Task: estimate the r2SCAN+rVV10 result for Ni2AlSi2 [P-3m1, no. 164].
Answer: cell volume per atom 12.4 Å³/atom

Task: estimate the rVV10 result for VSnS2Se2 [P-3m1, no. 164] (biaxially strained by -2% in the (0001) plane).
Answer: a-axis lattice constant 3.546 Å, unit cell dimension c 12.09 Å, D_calc 4.940 g/cm3, avg. NN distance rNN 2.560 Å, d_min(S–first shell) 2.572 Å and longest S–X distance (X = first-shell neighbor) 2.572 Å

Q: What does PBE0-1/3 give for Sr2InRh3O8 [R3m, no. 160]?
A: The cell volume per atom is 13.9 Å³/atom.

Task: estimate the HSE06 result for ordered FrMnBr0.5Cl2.5 [Amm2, no. 38] (remark: not the ground state).
Answer: calculated E_gap 4.26 eV

Task: estimate the r²SCAN result for BeHg3S4 [P-43m, no. 215].
Answer: average lattice thermal conductivity at 300 K 0.931 W/mK and directionally averaged lattice thermal conductivity at 300 K without isotope scattering 0.932 W/mK

Q: What does PBEsol give for Pb2ZrTaO6 [R3m] (remark: without LO-TO splitting)?
A: The top zone-centre optical mode is 800 cm-1.

Q: What does PET-MAD-S 1.6+D3(BJ) (machine-learned potential) give for Cd3Zn3SeTe5 [P3m1, no. 156] (ε_[0001] = +3%, uniaxial)?
A: The cell volume per atom is 30.6 Å³/atom.

Q: What does r2SCAN+D3(BJ)-ATM give for AuAg3 [I4/mmm, no. 139] (biaxially strained by -1% in the (001) plane)?
A: The cell volume per atom is 17.0 Å³/atom.

Q: What does r2SCAN+D3(BJ) give for TiCuB [Cmcm, no. 63] (under biaxial strain of -2.25% in the (001) plane, other dimensions fixed)?
A: The electronic density of states near the Fermi level (within about 0.2 eV) is 0.313 states/eV per atom, the strain energy per atom is 16.80 meV per atom and the average in-plane stress (σxx + σyy)/2 (tensile > 0) is -11.89 GPa.

Task: estimate the MACE-MPA-0 (machine-learned potential) result for AgAuCuPSe4 [I-4].
Answer: cell volume per atom 23.8 Å³/atom

Q: What does r2SCAN+SOC give for In4NSb3 [P3m1, no. 156]?
A: The electronic density of states near the Fermi level (within about 0.2 eV) is 0.151 states/eV per atom.

Q: What does HSE12s give for Ni2Sn [Fd-3m, no. 227]?
A: The calculated E_gap is 0.00 eV.

Task: estimate the PET-OMat-S (machine-learned potential) result for ordered In0.2Ga0.8As0.2Sb0.8 [R3m, no. 160].
Answer: heat of formation -0.14 eV/atom

Task: estimate the HSE06 result for Ta4Nb4NiPd3 [I4mm, no. 107].
Answer: electronic density of states near the Fermi level (within about 0.4 eV) 0.622 states/eV per atom

Task: estimate the PBEsol result for YScO3 [Imma] (at 15 GPa) (remark: without LO-TO splitting).
Answer: top zone-centre optical mode 777 cm-1

Task: estimate the PET-OMAD-S (machine-learned potential) result for NaBeP [P4/nmm, no. 129].
Answer: cell volume per atom 15.6 Å³/atom